4H-silicon carbide, H_i-As_Si complex, quasi-cubic (k) Si site, total magnetic moment 0 μB for q = +2 and 1 μB for q = +1, metastable configuration for q = +2 / DD-r2SCAN (remark: one charge is never the lowest (negative U); the pair isn't bound at some charges) / configuration-coordinate difference ΔQ between the q = +2 and q = +1 equilibrium geometries: 2.66 amu^½ Å / largest atomic displacement between the +2 and +1 charge states: 1.90 Å
monoclinic hafnium oxide, N_i-Ti_Hf complex, overall spin moment 0 μB when the defect charge is -1, 1 μB when it is -2, metastable arrangement when it is -2 / hybrid DFT (HSE06) (remark: one charge is never the lowest (negative U)) / configuration-coordinate difference ΔQ between the q = -1 and q = -2 equilibrium geometries: 4.71 amu^½ Å / largest atomic displacement between the -1 and -2 charge states: 0.62 Å
diamond cubic silicon, Cr_i-Zn_Si complex, total magnetic moment 3 μB for q = +1 and 4 μB for q = 0 / DD-r2SCAN / configuration-coordinate difference ΔQ between the q = +1 and q = 0 equilibrium geometries: 1.26 amu^½ Å / largest atomic displacement between the +1 and 0 charge states: 0.08 Å